## realgar (AsS), applied [010]–[001] shear of +5.4%
LDA results
electron effective mass m*: 0.79 m_e

## rhombohedral Pb2SSe [R-3m, no. 166]
PBE results
remark: doubtful
electron effective mass m*: 0.14 m_e

## tetragonal SnTiCa2O6 [P4/mmm, no. 123]
BLYP results
remark: doubtful
electron effective mass m*: 1.61 m_e

## monoclinic AlScN2 [Cm, no. 8], -1.5% [001] uniaxial strain
PBE results
electron effective mass m*: 1.02 m_e

## orthorhombic CoKO2 [Cmme, no. 67]
LDA results
remark: doubtful: the gap is so narrow that the bands may be inverted
electron effective mass m*: 2.87 m_e

## elpasolite ScKRb2F6 [Fm-3m, no. 225]
PBE results
electron effective mass m*: 0.53 m_e

## hexagonal GaInO3 [P63/mmc, no. 194], ε_biax = -1.6% in the (0001) plane
LDA results
electron effective mass m*: 0.22 m_e

## BiAlO3 [I4/mcm], on the lattice of InAlO3
SCAN results
electron effective mass m*: 0.23 m_e

## In2Ga2SSe3 [P3m1]
PBE+D3(BJ) results
electron effective mass m*: 0.10 m_e

## orthorhombic BeCd2S2Se [Imm2, no. 44]
PBE results
electron effective mass m*: 0.16 m_e

## monoclinic Ge3SiO8 [P2/m, no. 10], ε_biax = +2.4% in the (010) plane
rSCAN results
electron effective mass m*: 0.29 m_e

## trigonal La2O2Se [P-3m1, no. 164]
LDA results
remark: doubtful
electron effective mass m*: 0.84 m_e